Computed values

optPBE-vdW gives the (110) surface of MnAu2Zn in Fm-3m (4.4 Å film) (remark: doubtful: it includes the strain energy of another functional's geometry) a surface energy of 0.97 J/m².

PET-OMAD-S+D3(BJ) (machine-learned potential) gives Sn2BiSbS5 in Cm, monoclinic a shear modulus (Hill average) of 19.70 GPa, a Young's modulus (Hill average) of 52.12 GPa, a highest zone-centre vibration of the computed cell of 246.4 cm⁻¹, a Poisson's ratio (Hill average) of 0.323, a longitudinal speed of sound in a polycrystal of 3.665 km/s and a transverse speed of sound in a polycrystal of 1.875 km/s.

optB88-vdW gives tantalum niobium nitride (Ta7NbN8) in P-6m2, hexagonal a density of states within about 0.4 eV of the Fermi level of 0.175 states/eV per atom.

GGA-PBEsol predicts that In2Al6As6BiSb in Cm has a formation energy of -0.22 eV per atom.

r2SCAN+SOC gives a neutral La-on-Zr antisite in LaZrTaN3 in P21/m (24-atom cell, from the pure elements) (remark: doubtful: it includes the strain energy of another functional's geometry) a formation energy of 1.96 eV.

r²SCAN gives La at the Eu position (La_Eu) in Eu2MgSi2O7 in P-421m, tetragonal (sublattice concentration 1/8) a density of states within about 0.4 eV of the Fermi level of 0.258 states/eV per atom, a spin polarisation near the Fermi level of 22.70 %, a net spin moment of the cell of 49.52 μB and a largest spin moment on one atom of 6.862 μB.

LDA+SOC predicts that a sheet of RhNbSe2Te2 in Pm (2 layers) (remark: doubtful) has a work function of 5.18 eV.

HISS+SOC gives a nanosheet of tin platinum selenide (Sn2PtSe6) in C2/m, monoclinic (number of layers: 2) (remark: doubtful: this k-mesh is coarse for a metal) an electron affinity of 4.68 eV.

DD-RSH-CAM predicts that Zn3S2Se in P-4m2, tetragonal has a calculated widest gap near the Fermi level of 3.455 eV and a calculated gap between filled and empty levels of 3.455 eV.

vdW-DF-cx predicts that a nanosheet of scandium hafnium telluride (ScHfTe4) in P2/m, monoclinic (number of layers: 3) has a work function of 5.59 eV.

HSE06 gives the (10-10) surface plane of ruthenium aluminum silicide (RuAl6Si2) in P-62m, hexagonal (11.7 Å thin film) a calculated band gap of 0.00 eV.

HSE06 gives the (001) surface plane of rubidium cobalt oxide (Rb2CoO3) in Cmce, orthorhombic (13.0 Å thin film) (remark: not the ground state) a net magnetic moment of 0.67 μB per atom.

LDA predicts that a neutral interstitial O atom (O_i) in sodium hexafluorozirconate in P-31m, trigonal (supercell size: 27 atoms) has a calculated widest gap near the Fermi level of 3.430 eV and a calculated gap between filled and empty levels of 3.430 eV.

PET-OMat-S (machine-learned potential) gives the (110) surface plane of lanthanum indium selenide (La5InSe4) in I4/m, tetragonal (13.7 Å thin film) a surface energy of 0.64 J/m².

rVV10 predicts that a nanosheet of In2SSeTe in Cm, monoclinic (1 monolayer) (remark: doubtful) has a work function of 5.06 eV.

OFR2 gives intermetallic Mo2Ru3Ni in P-6m2, hexagonal a density of states within about 0.4 eV of the Fermi level of 1.124 states/eV per atom, a spin polarisation near the Fermi level of -6.57 % and a largest spin moment on one atom of 0.288 μB.